AsMn2SbO6 [R3m] / DFT (PBE) / formation energy -1.4 eV/atom
hexagonal ZrWB4 [#187] / WC (remark: doubtful: it includes the strain energy of another functional's geometry) / formation energy -0.5 eV/atom
monoclinic Ga6P4SbAs [#8] / MACE-MPA-0+D3(BJ) (machine-learned potential) / formation energy -0.3 eV/atom
In4AlPSb4 [P4mm] / DFT (r2SCAN) (remark: doubtful: it includes the strain energy of another functional's geometry) / formation energy 0.1 eV/atom